[DFT-LDA] PdPtCo2O4 (C2/m), -2% biaxial strain in the (010) plane: density of states within about 0.2 eV of the Fermi level = 0.140 states/eV per atom, mean in-plane stress, positive in tension = -12.29 GPa
[DFT (PBEsol)] ordered Ta0.5Nb0.5Si (No. 166), at 10 gigapascals: density of states within about 0.2 eV of the Fermi level = 0.615 states/eV per atom